We ran PET-OMAD-S (machine-learned potential) on monoclinic tantalum(IV) telluride (space group C2/m) (remark: doubtful: it includes the strain energy of another functional's geometry) and found that its formation energy is -0.37 eV/atom. When hexagonal PtFeSb (space group P6̄2m) is calculated with LAK, the magnetic moment is 1.00 μB/atom. We ran PET-OMAD-S (machine-learned potential) on tetragonal InBSb₂ (space group P4̄m2) (+2% biaxial strain in the (001) plane) and found that its energy relative to the unstrained cell is 5.330 meV/atom and its mean in-plane stress, positive in tension is 1.514 GPa. When orthorhombic In₂B (space group Pnnm) is calculated with PBE, the formation energy is 0.60 eV/atom. We ran PET-OMAD-S (machine-learned potential) on Ta2Zr3MoC6 (space group P3m1) and found that its bulk modulus is 260 GPa. We ran PBE on rhombohedral PtCrK₄F₁₂ (space group R3̄m) and found that its largest spin moment on one atom is 1.620 μB. When trigonal Sn₆Cu₂Ni₃Co (space group P3̄m1) is calculated with LDA, the volume is 16.7 Å³/atom. We ran PBEsol on orthorhombic bismuth orthoniobate (space group Cmmm) (at 8 GPa) and found that its longest distance from O to its first shell of neighbours is 2.026 Å and its change in volume is -4.411 %.